Calculated properties

At the PBE+U level, Ba₂F₉NiPd (space group P2₁) shows a lattice constant a of 5.858 Å, a lattice constant b of 7.581 Å, a lattice constant c of 9.043 Å and a β of the conventional cell of 92.00 °.
According to PET-OMAD-S (machine-learned potential), AgAu₃S₂ (space group C2/m) has an energy of formation of 0.1 eV/atom.
At the PBE0@PBE level, HfOS (space group P2₁3) shows a computed smallest direct gap of 5.563 eV.
According to DFT (PBEsol), δ′-NTi₂ (external pressure of 7.5 GPa) has a change in volume of -3.613 %.
According to DFT (PBE), BaCaO₆Ti₂ (space group Amm2) (+1% (001) biaxial strain) has a mean electron mass of 0.83 m_e.
According to GFN1-xTB (tight binding), ordered Sn₀.₂Si₀.₈C (space group P3m1) (+1.5% (11-20) biaxial strain) has a lowest optical phonon at the zone centre (negative if imaginary) of 89.98 cm⁻¹.
According to DFT (PBEsol), Ge₂S₃Sn (space group Cm) has an energy of formation of -0.3 eV/atom.
At the DFT (PBEsol) level, Cd₅Sn (space group R32) shows a volume of 22 Å³/atom.
According to PBE+U, Eu₃Ge₈Sm₂Sn₂ (space group P-3m1) has an energy of formation of -0.5 eV/atom.
According to DFT (PBEsol), LiBeAs (space group P4/nmm) (+2% uniaxial strain along [100], other dimensions held) has a computed smallest direct gap of 1.139 eV.
According to DFT (r2SCAN), Sr2ZrHfO6 (space group P4/mmm) (on the lattice of Sr2ZrTiO6) has a computed smallest direct gap of 4.237 eV.
According to SevenNet-l3i5 (machine-learned potential), Al₂BaHfO₆ (space group P4/mmm) has a shear modulus (Hill average) of 107.5 GPa, a Young's modulus (Hill average) of 270.5 GPa, an elastic constant C11 of 288.9 GPa, an elastic constant C12 of 167.0 GPa, an elastic constant C13 of 103.4 GPa and an elastic constant C33 of 351.6 GPa.
According to DFT (PBEsol), ordered Ge₀.₂Si₀.₈ (space group R3m) (uniaxial strain ∥ [11-20]: +1.5%) has an energy relative to the unstrained cell of 2.169 meV/atom and a uniaxial stress, positive in tension of 2.236 GPa.
At the MACE-MPA-0 (machine-learned potential) level, ordered Hf₀.₂₅Zr₀.₇₅Se₂ (space group P-4m2) shows an energy of formation of -1.0 eV/atom.
According to PET-OMat-S (machine-learned potential), C₂TiW (space group R-3m) has a volume of 10 Å³/atom.
At the WC level, C₃GeSi₄ (space group Amm2) shows a density of states within about 0.2 eV of the Fermi level of 0.106 states/eV per atom.